Ca12PtV7O32 (space group P1) / HSE / theoretical band gap 2.06 eV
CrFe3 (space group Pm-3m) / r²SCAN / elongation of the equilibrium shape 1 / flatness of the equilibrium shape 1 / mean surface energy of the equilibrium shape 2.385 J/m² / formation energy of a 5 nm particle 0.375 eV per atom / sphericity of the equilibrium shape 0.98